{"compound": "Rb2MnPu2Se6", "space_group": "C2/m", "method": "r2SCAN+rVV10", "absolute value of the nuclear quadrupole coupling constant of manganese [MHz]": 4.02, "highest zero-field quadrupole resonance frequency of the Mn nuclei [MHz]": 1.08}
{"compound": "Rb3Na2CuF9", "space_group": "P-3m1", "method": "DFT-r2SCAN", "absolute value of the nuclear quadrupole coupling constant of copper [MHz]": 0.392, "highest zero-field quadrupole resonance frequency of the Cu nuclei [MHz]": 0.196}
{"compound": "BaCuSb2Te4", "space_group": "No. 63", "method": "r2SCAN+rVV10", "absolute value of the nuclear quadrupole coupling constant of copper [MHz]": 14.6, "highest zero-field quadrupole resonance frequency of the Cu nuclei [MHz]": 7.32, "main component Vzz of the EFG tensor at Sb [×10²¹ V/m²]": 8.79, "asymmetry parameter η of the Sb EFG tensor": 0.52, "absolute value of the nuclear quadrupole coupling constant of antimony [MHz]": 115, "highest zero-field quadrupole resonance frequency of the Sb nuclei [MHz]": 33.1}
{"compound": "Ca2Ni2Si", "space_group": "No. 15", "method": "DFT-r2SCAN", "absolute value of the nuclear quadrupole coupling constant of nickel [MHz]": 13.5, "highest zero-field quadrupole resonance frequency of the Ni nuclei [MHz]": 7.75, "main component Vzz of the EFG tensor at Si [×10²¹ V/m²]": -2.46, "asymmetry parameter η of the Si EFG tensor": 0.46}
{"compound": "Cs2SrP2O6", "space_group": "No. 166", "method": "DFT-r2SCAN", "absolute value of the nuclear quadrupole coupling constant of strontium [MHz]": 28.2, "highest zero-field quadrupole resonance frequency of the Sr nuclei [MHz]": 4.70, "main component Vzz of the EFG tensor at P [×10²¹ V/m²]": -0.69, "asymmetry parameter η of the P EFG tensor": 0.00, "main component Vzz of the EFG tensor at O [×10²¹ V/m²]": 7.67, "asymmetry parameter η of the O EFG tensor": 0.27}
{"compound": "BiTi4N2S", "space_group": "No. 187", "method": "DFT-r2SCAN", "absolute value of the nuclear quadrupole coupling constant of nitrogen [MHz]": 0.130, "highest zero-field quadrupole resonance frequency of the N nuclei [MHz]": 0.098, "main component Vzz of the EFG tensor at S [×10²¹ V/m²]": 2.61, "asymmetry parameter η of the S EFG tensor": 0.00, "absolute value of the nuclear quadrupole coupling constant of sulfur [MHz]": 4.39, "highest zero-field quadrupole resonance frequency of the S nuclei [MHz]": 2.19}
{"compound": "Ti6NiIn2", "space_group": "No. 189", "method": "DFT-r2SCAN", "absolute value of the nuclear quadrupole coupling constant of indium [MHz]": 309, "highest zero-field quadrupole resonance frequency of the In nuclei [MHz]": 51.4}
{"compound": "LaAgSbO", "space_group": "No. 129", "method": "DFT-r2SCAN", "absolute value of the nuclear quadrupole coupling constant of oxygen [MHz]": 0.172, "highest zero-field quadrupole resonance frequency of the O nuclei [MHz]": 0.052}
{"compound": "Eu2YbCoC4", "space_group": "No. 12", "method": "DFT-r2SCAN", "absolute value of the nuclear quadrupole coupling constant of cobalt [MHz]": 127, "highest zero-field quadrupole resonance frequency of the Co nuclei [MHz]": 26.3}
{"compound": "LiPdGeO4", "space_group": "Imma", "method": "DFT-r2SCAN", "absolute value of the nuclear quadrupole coupling constant of germanium [MHz]": 13.5, "highest zero-field quadrupole resonance frequency of the Ge nuclei [MHz]": 2.25}
{"compound": "CuCrTiSe4", "space_group": "No. 74", "method": "DFT-r2SCAN", "absolute value of the nuclear quadrupole coupling constant of chromium [MHz]": 3.68, "highest zero-field quadrupole resonance frequency of the Cr nuclei [MHz]": 2.02, "main component Vzz of the EFG tensor at Ti [×10²¹ V/m²]": 1.30, "asymmetry parameter η of the Ti EFG tensor": 0.53, "absolute value of the nuclear quadrupole coupling constant of titanium [MHz]": 7.74, "highest zero-field quadrupole resonance frequency of the Ti nuclei [MHz]": 1.61}
{"compound": "LaCuGa6", "space_group": "No. 123", "method": "DFT-r2SCAN", "absolute value of the nuclear quadrupole coupling constant of copper [MHz]": 3.97, "highest zero-field quadrupole resonance frequency of the Cu nuclei [MHz]": 1.98}